Simulation summary

compound & space group & system & method & remark & result & observed \\
\hline
diamond cubic Si & Fd-3m & (110) surface, 9.6 Å film, hydrogen-capped & SCAN & - & calculated lowest direct bandgap 1.315 eV & bulk Si (diamond, Fd-3m): smallest direct gap 3.35 eV (0 K, at zone centre) \\
TiNbSiGe & Cm & - & revPBE & doubtful: it includes the strain energy of another functional's geometry & E$_{f}$ -0.39 eV/atom & - \\
PtSeTe & P3m1 & As substituting for Se, 1 in 9 & PBE+D3(BJ) & - & average DOS within approximately ±0.4 eV of the Fermi level 0.314 states/eV per atom & - \\
theta-Al$_{2}$O$_{3}$ & - & neutral vacant O site ($\mathrm{Va_{O}}$) (site 3 of 3), 30-atom cell & GGA-PBE & - & average displacement of first-nearest-neighbor atoms away from the defect site -0.027 angstrom; maximum displacement of a host atom from its unrelaxed position 0.198 angstrom & - \\
rutile-type ZrO$_{2}$ & P4$_{2}$/mnm & (001)-oriented surface, 9.7 Å film & GGA-PBEsol & - & average nearest-neighbor distance 1.976 angstrom; height difference between the highest and lowest nuclei in the film 8.179 angstrom; shortest nearest-neighbor distance 1.935 angstrom & - \\
InGa$_{2}$SbAs$_{2}$ & P3m1 & (11-20)-oriented surface, 4.3 Å film & r²SCAN & - & calculated bandgap 1.57 eV & - \\
EuSrAsI & R3m & - & PET-OMat-S (machine-learned potential) & - & modulus of rigidity (Hill average) 17.24 GPa; aggregate Young's modulus Y (VRH) 42.50 GPa; C$_{11}$ 54.91 GPa; C$_{12}$ 14.45 GPa; C$_{13}$ 15.39 GPa; C$_{33}$ 40.04 GPa & - \\
pyrite-type PtSb$_{2}$ & - & neutral antisite Sb on the Pt sublattice ($\mathrm{Sb_{Pt}}$), 24-atom cell, Sb-rich & GGA-PBEsol & - & defect formation energy 1.51 eV & - \\
monoclinic InSe & - & - & PBE+D3 & doubtful: it includes the strain energy of another functional's geometry & E$_{f}$ -0.53 eV/atom & InSe (phase not stated): formation enthalpy -28 kcal/mol (298 K) \\
HfSSe & P2/m & sheet, 3 layers & rev-vdW-DF2 & - & ionization potential (IP) 5.91 eV & - \\
ZnCdIn4O8 & F-43m & - & MACE-MPA-0 (machine-learned potential) & - & bulk modulus B$_{0}$ 130 GPa & - \\
S1 Sb2 Se1 Te1 & - & two-dimensional structure & GGA-PBEsol & doubtful & ionization potential (IP) 5.14 eV & - \\